Simulation summary

PBEsol predicts that Pd2Mo3N (P4132) (cell and coordinates from the r²SCAN meta-GGA) has a product ρλ of resistivity and mean free path (constant mean free path) of 50.8 ×10⁻¹⁶ Ω m².
r2SCAN on r2SCAN+rVV10 geometries gives a C atom (bonded to O and Co; C-O 1.15 Å, C-Co 1.73 Å) of intact adsorbed CoCp(CO)2 on amorphous Al2O3 surface at a coverage of 7.2 F atoms per nm² (adsorption density 0.90 nm⁻²) (remark: one small patch, and a learned potential made the glass; the surface is metastable, as it has a lower form; a bond of the surface opens) a Bader charge of C (ground state) of 0.98 e, a Bader charge of C (with the core hole, counting its charge) of 0.40 e and an adsorbate's gain of Bader electrons with the core hole (which overstates the charge transfer) of 0.06.
harmonic transition-state theory on optB88-vdW//rev-vdW-DF2 gives CH3CHCH_ad → CH3CCH_ad + H_ad on PtSi (011) (Si-terminated, axes b < a < c) (remark: the same calculation in rev-vdW-DF2 missed its lab check on barriers) a log10 of the forward rate constant in s⁻¹ (200 °C) of -3.1, a log10 of the forward rate constant in s⁻¹ (300 °C) of -0.5, a log10 of the forward rate constant in s⁻¹ (400 °C) of 1.4 and a log10 of the backward rate constant in s⁻¹ (300 °C, per site at unit coverages) of -0.6.
r2SCAN on r2SCAN+rVV10 geometries gives a Ta atom (bonded to 5 Cl, and to 3 Ir of the surface) of intact adsorbed TaCl5 on clean (111) surface of iridium (adsorption density 0.98 nm⁻²) a Bader charge of Ta (ground state) of 2.14 e, a Bader charge of Ta (with the core hole, counting its charge) of 1.66 e and an adsorbate's gain of Bader electrons with the core hole (which overstates the charge transfer) of 1.21.
ωB97M-V with measured sublimation enthalpies predicts that the reaction Rh(MeCp)(chd)(g) + 12 NH3(g) → Rh(s) + 12 HCN(g) + 39/2 H2(g) (chd: 1,3-cyclohexadiene) (remark: this method missed its lab check) has a reaction enthalpy at 298 K of 21.19 eV.
HSE06 at r2SCAN's lattice predicts that Cl on C's site next to interstitial H in 4H-SiC (P63mc) (4H polytype, charge -1, C1 but nearly Cs symmetry) has a bond length H-Si (the shortest at the defect) of 1.492 Å.
PBEsol gives wurtzite Al0.67Sc0.33N containing 16.7 at.% yttrium relative to total cations (fully relaxed, single Al24Sc16Y8N48 SQS, single domain) (remark: the same calculation in r2SCAN+rVV10 missed its lab check) a piezoelectric constant d33 of 59.5 pm/V, a piezoelectric constant d31 of -21.5 pm/V, a piezoelectric constant d15 of -2.5 pm/V and a piezoelectric constant d33,f of a clamped film (along c) of 21.82 pm/V.
PBEsol on HSE06 geometries gives substitutional C on the O site paired with substitutional N on the O site in quartz (SiO2) (P3221) (charge 0, spin 1/2, about C1 symmetry, nucleus: Si with 3 O at 1.62 to 1.64 Å and 1 C at 1.86 Å, 1.86 Å from the atom with the most spin) (remark: the isotropic part lacks core polarization) an isotropic ²⁹Si hyperfine coupling a of 35.9 MHz and an axial ²⁹Si hyperfine coupling b (A∥ = a + 2b) of -1.69 MHz.
HSE06 predicts that Gd,Ce-codoped t-ZrO2 (P42/nmc) with 12.5% Gd and 6.25% Ce on the cation sublattice and 3.12% of O sites vacant for charge compensation (fully relaxed, single Zr26Gd4Ce2O62 SQS) (remark: not checked against measurements; the tetragonal cell is distorted, and is tetragonal only on average) has a mean optical permittivity of 4.62.
B2GP-PLYP-D3(BJ)//ωB97X-D3(BJ) gives the gas-phase dissociation Sn(OH)(acac) → Sn(acac) + OH (acac: acetylacetonato) (remark: not checked against measurements) a bond dissociation energy at 0 K of 4.06 eV.
PBE0-D3(BJ) predicts that gaseous AlEt3(C2H4) has a dipole moment of 2.08 D, a HOMO energy of -6.62 eV, a calculated HOMO-LUMO gap of 5.52 eV, a zero-point energy of 648.6 kJ/mol, a standard entropy at 298 K of 510 J/(mol K) and a harmonic wavenumber of the strongest infrared band of 659 cm-1.
r2SCAN+rVV10//rev-vdW-DF2 predicts that the reaction Ru(C6H6)(chd)* → Ru(C6H6)* + chd* on Ru(0001) precovered with 7.5 H per nm² (1.59 nm² cell, chd: 1,3-cyclohexadiene) (remark: the same calculation in rev-vdW-DF2 missed its lab check on clean surfaces' barriers; the clean surface's value is doubtful; only an estimate, as no saddle converged; it binds differently on the clean surface) has an energy of the transition state less that on the clean surface, both relative to the gas of 2.22 eV.